NiAs-type MgTe, Si_Te defect, 1 out of 24 by DFT-LDA => calculated ε(lowest unoccupied) − ε(highest occupied) 0.152 eV
tetragonal AgInTe2 (P-4m2, tetragonal) by DFT-LDA => calculated ε(lowest unoccupied) − ε(highest occupied) 0.000 eV
monoclinic CaO6V2 (C2/m, monoclinic), Ta_Ca defect, x_Ta = 16.7% by DD-r²SCANH => calculated ε(lowest unoccupied) − ε(highest occupied) 2.840 eV, net μ_spin per cell 3 Bohr magnetons, maximum local spin moment 0.780 Bohr magnetons
hexagonal perovskite Ba3LaO9Ru2, Ag_i^× defect, 30-atom simulation cell by r²SCAN+rVV10 => calculated ε(lowest unoccupied) − ε(highest occupied) 0.000 eV
Cu2HgGeS3Te (Cm) by DFT-LDA => calculated ε(lowest unoccupied) − ε(highest occupied) 0.000 eV
Cd2Hg2S3Se (Pm), Te substituting for S (site 1 of 3), 1 in 12 by BEEF-vdW => calculated ε(lowest unoccupied) − ε(highest occupied) 0.114 eV
tetragonal AsIn4PSb2 (I-42m, tetragonal), Mg_In defect, 1 out of 16 by r2SCAN meta-GGA => calculated ε(lowest unoccupied) − ε(highest occupied) 0.000 eV
Sn5Ge10Si (P3m1) by GAM => calculated ε(lowest unoccupied) − ε(highest occupied) 0.000 eV
monoclinic AlGaInN3 (Cc, monoclinic), Cd_In defect, 1 out of 6 by HSE06 hybrid DFT (remark: doubtful: the k-mesh, or the interpolation on it, may be too coarse) => calculated ε(lowest unoccupied) − ε(highest occupied) 0.000 eV
triclinic Ag2BaSe3SnTe (P1, triclinic), Hg_Ag defect (site 1 of 2), 1 out of 8 by r2SCAN meta-GGA => calculated ε(lowest unoccupied) − ε(highest occupied) 0.000 eV
monoclinic Ge7Si4Sn (Pm, monoclinic), Sn_i^× defect, 24-atom simulation cell by TPSS => calculated ε(lowest unoccupied) − ε(highest occupied) 0.000 eV
fergusonite LaNbO4, Ir_Nb defect, 1 out of 4 by r2SCAN meta-GGA => calculated ε(lowest unoccupied) − ε(highest occupied) 0.348 eV
rocksalt OSr, vanadium substitutional on strontium, 1 out of 16 by HSE06 hybrid DFT => calculated ε(lowest unoccupied) − ε(highest occupied) 2.622 eV, net μ_spin per cell 3 Bohr magnetons, maximum local spin moment 2.629 Bohr magnetons
cubic AlCuRu (F-43m, cubic), Mo_Ru defect, x_Mo = 25% by r2SCAN meta-GGA => calculated ε(lowest unoccupied) − ε(highest occupied) 0.000 eV
trigonal MoS5TeW2 (P3m1, trigonal), P_S defect (site 2 of 5), 1 out of 20 by HSE06+D3(BJ) => calculated ε(lowest unoccupied) − ε(highest occupied) 0.000 eV
tetragonal F5KORb2V (I4mm, tetragonal) by HSE06 hybrid DFT => calculated ε(lowest unoccupied) − ε(highest occupied) 4.165 eV, maximum local spin moment 1.039 Bohr magnetons
triclinic NiP7Zn4 (P1, triclinic), large pair separation by DFT-LDA => calculated ε(lowest unoccupied) − ε(highest occupied) 0.000 eV
CuPtF6 (P-1) by B3LYP => calculated ε(lowest unoccupied) − ε(highest occupied) 3.497 eV, maximum local spin moment 0.829 Bohr magnetons
hexagonal Cd3S2Te (P63mc, hexagonal), In_Cd defect (next to 1 S and 3 Te), 1 out of 18 by DFT-LDA => calculated ε(lowest unoccupied) − ε(highest occupied) 0.000 eV
orthorhombic AlCuHg2Te4 (Pmn21, orthorhombic), Sn_Al defect, 1 out of 4 by WC => calculated ε(lowest unoccupied) − ε(highest occupied) 0.000 eV
triclinic Cs4FeO3 (P-1, triclinic), O_i^× defect, 32-atom simulation cell by GW (G₀W₀@r²SCAN) => calculated ε(lowest unoccupied) − ε(highest occupied) 1.586 eV
trigonal CaCo2P2 (P3221, trigonal), As_P defect, x_As = 16.7% by r²SCAN+rVV10 => calculated ε(lowest unoccupied) − ε(highest occupied) 0.137 eV
cubic RhScZn4 (F-43m, cubic), W_Sc defect, 1 out of 4 by DD-r²SCANH (remark: doubtful: the k-mesh, or the interpolation on it, may be too coarse) => calculated ε(lowest unoccupied) − ε(highest occupied) 0.099 eV
6H-SZn, Ge_S defect (site 1 of 3), 1 out of 24 by HSE12s => calculated ε(lowest unoccupied) − ε(highest occupied) 0.000 eV
tetragonal CsP3Zn4 (P4/mmm, tetragonal), Al_Zn defect, 1 out of 16 by r2SCAN meta-GGA => calculated ε(lowest unoccupied) − ε(highest occupied) 0.000 eV
Ga4N2PAs (Amm2), Si substituting for As, 1 in 6 by HSE06 hybrid DFT => calculated ε(lowest unoccupied) − ε(highest occupied) 0.000 eV
hexagonal ordered In0.5Ga0.5Se (P-6m2, hexagonal), In_Se^× defect (site 1 of 4), 48-atom simulation cell by rVV10 => calculated ε(lowest unoccupied) − ε(highest occupied) 0.000 eV
trigonal ordered Sn0.25Ge0.3125Si0.4375 (P3m1, trigonal) by HISS => calculated ε(lowest unoccupied) − ε(highest occupied) 0.024 eV
monoclinic Cu3Ga3Se2Te4 (Cc, monoclinic), P_Se defect (site 1 of 2), 1 out of 4 by HSE06 hybrid DFT (remark: doubtful: the run may have ended in a false, metastable or unconverged electronic or spin state) => calculated ε(lowest unoccupied) − ε(highest occupied) 0.000 eV
tetragonal Cu2HgSnTe4 (I-42m, tetragonal), Ru_Cu defect, 1 out of 8 by HSE06 hybrid DFT => calculated ε(lowest unoccupied) − ε(highest occupied) 0.000 eV
perovskite LaLuO3, Ti_Lu defect, 1 out of 8 by DD-RSH-CAM => calculated ε(lowest unoccupied) − ε(highest occupied) 5.084 eV, net μ_spin per cell 1 Bohr magnetons, maximum local spin moment 0.788 Bohr magnetons
orthorhombic Pb5Se7Sn2 (Immm, orthorhombic) by DFT (PBEsol) => calculated ε(lowest unoccupied) − ε(highest occupied) 0.000 eV